Simulation summary

DFT (r2SCAN) gives a (001) slab of YNi₅Ga₇ (space group Imm2, orthorhombic) (different cut, spin-unpolarized) a surface energy of 1.4 J m-2. Experimentally, Li2ZnGeS4 (β, monoclinic, Pc) has a band gap of 3.49 eV. hybrid DFT (HSE06) gives Li₂ZnGeS₄ (space group I4̄2m, tetragonal) a calculated min. direct gap of 3.37 eV.